First-principles data

Crystal; Space group; Case; Method; Remark; Result
In₃B₂As₄Sb; P1; point defect Se_As (site 2 of 4), substituted fraction x = 1/16; DFT (r2SCAN); -; "unit-cell parameter a 3.974 Å; b-axis lattice constant 5.624 Å; unit cell dimension c 10.80 Å; mean dopant–neighbour distance over the 4 closest atoms 2.684 Å; per-atom volume change ΔV/V_0 0.419 %"
Hg₃Cd₃S₄Te₂; P3m1; point defect I_Te (site 1 of 2), substituted fraction x = 1/6; DFT (r2SCAN); doubtful; ΔE_sub -0.05 eV
Rh₇Cr; Fm3̄m; -; optPBE-vdW; -; "average DOS within approximately ±0.4 eV of the Fermi level 1.202 states/eV per atom; electron spin polarization in an energy window around E_F 15.76 %; largest on-site spin moment 2.274 μB"
HfSr₂Te₄; Pbam; (010) slab, 13.1 Å thick; hybrid DFT (HSE06); -; "mean nearest-neighbor separation 2.980 Å; slab thickness between the outermost nuclei 12.12 Å; minimum interatomic distance 2.810 Å"
Ni₂WTi₃; P4/mmm; (110) slab, 8.7 Å thick; r2SCAN+rVV10; -; average DOS within approximately ±0.2 eV of the Fermi level 1.237 states/eV per atom
GaIn₂Se₂S; P3m1; point defect V_Ga× (site 1 of 2), relative to the pure elements, supercell of 36 atoms; rVV10; -; formation enthalpy 2.14 eV
Co₂CaSiGe; I4mm; point defect V_Ca×, 25-atom supercell; DFT (r2SCAN); -; "mean outward relaxation of the nearest neighbours around the defect -0.006 Å; largest displacement of a host atom 0.060 Å"
Fe₃LaSr₂O₉; P3̄m1; point defect V_Fe× (site 2 of 2), 45-atom supercell; r2SCAN+rVV10; -; "average DOS within approximately ±0.4 eV of the Fermi level 0.147 states/eV per atom; electron spin polarization in an energy window around E_F 1.24 %; total magnetization of the cell 30.64 μB; largest on-site spin moment 3.326 μB"
SnCdPb₂Te₄; P4/mmm; -; PET-OMat-S (machine-learned potential); -; volume 33.3 Å3/atom
silicon dioxide; P2₁/c; point defect B_Si (site 3 of 4), substituted fraction x = 1/16; rev-vdW-DF2; doubtful: it includes the strain energy of another functional's geometry; ΔE_sub 4.14 eV
InZr₂Mg; I4/mmm; point defect Hᵢ×, relative to the pure elements, supercell of 32 atoms; PET-OMAD-S (machine-learned potential); -; formation enthalpy -0.78 eV
Ge₂BiSbSe₅; Cm; -; DFT (LDA); -; volume 25.3 Å3/atom
ordered Mg₄Ta₁.₅Nb₀.₅O₉; P3; -; DFT (r2SCAN); -; formation energy from the elements -3.12 eV per atom
Hf3RuPd2; P4/mmm; (110) surface, 4.5 Å film; DFT-PBEsol; -; work function 3.87 eV
InZr₂; Cmcm; -; MACE-MPA-0 (machine-learned potential); -; "stiffness matrix element C44 47.47 GPa; VRH Poisson's ratio 0.290; longitudinal wave speed c_L in a polycrystal 4.681 km s⁻¹; polycrystalline shear wave velocity 2.545 km s⁻¹; θ_D^el 300.0 K"
Cu₂RhIr₃Sc₆; Cm; -; SOGGA; -; average DOS within approximately ±0.4 eV of the Fermi level 0.552 states/eV per atom
Al6NAsSb4; C2; neutral N interstitial, 36-atom cell; PBEsol+D3(BJ); -; computed electronic gap between occupied and empty levels 0.000 eV
Ni₂PdFeB₂; Fmm2; -; DFT (LDA); -; magnetic moment 0.34 μ_B/atom
ordered SrGa₁.₅Al₀.₅; P6̄m2; point defect Sn_Ga (site 2 of 3), substituted fraction x = 1/12; DFT-PBEsol; -; average DOS within approximately ±0.4 eV of the Fermi level 0.459 states/eV per atom
Zr2Sn3S5Se5; Cm; sheet, 1 layer; rVV10; -; formation energy from the elements -0.70 eV per atom
ordered Cd₀.₂₅Hg₀.₂₅Zn₀.₅Te₀.₂₅Se₀.₇₅; Pm; -; Stillinger-Weber (force field); -; incompressibility 60 GPa
Sc2NiAl; P4/mmm; -; SevenNet-0 (machine-learned potential); -; incompressibility 71 GPa
Zr₃GeO₈; I4̄2m; point defect Oᵢ×, 24-atom supercell; hybrid DFT (HSE06); -; "computed widest gap in the density of states around E_F 5.621 eV; computed electronic gap between occupied and empty levels 5.621 eV"
ordered Zn₀.₇₅Hg₀.₂₅S₀.₅Se₀.₅; C2; -; MACE-MPA-0 (machine-learned potential); -; incompressibility 57 GPa
rubidium hexafluorobismuthate; R3̄; (112̄0) slab, 11.7 Å thick; TM; -; IP 9.70 eV
Mo₂TaC; P6₃/mmc; (112̄0) slab, 7.5 Å thick; DFT (r2SCAN); -; specific surface energy 2.87 J/m^2
Cu₂BeGeSe₄; I4̄2m; point defect Sb_Se, substituted fraction x = 1/16; DFT (r2SCAN); -; average DOS within approximately ±0.4 eV of the Fermi level 0.189 states/eV per atom
Mo₃Ta₅; P4/mmm; (110) slab, 6.8 Å thick; MACE-MPA-0 (machine-learned potential); -; specific surface energy 2.65 J/m^2
Ni₃CoFe₂; Cmmm; (100) slab, 3.5 Å thick; hybrid DFT (HSE06); -; magnetic moment 1.85 μ_B/atom
CaLaPt4In2; P-6m2; (11-20) surface, 6.9 Å film; DFT-PBEsol; -; work function 3.73 eV
Sc4RhPd3; P4/mmm; (110) surface, 6.8 Å film; DFT (LDA); doubtful; average DOS within approximately ±0.2 eV of the Fermi level 0.711 states/eV per atom
Sc7CBr12; R3; Bi substituting for Sc (6-fold site), 7.14% Bi; DFT (LDA); doubtful: a missing or small moment may come from starting with too little spin, or none; average DOS within approximately ±0.4 eV of the Fermi level 0.417 states/eV per atom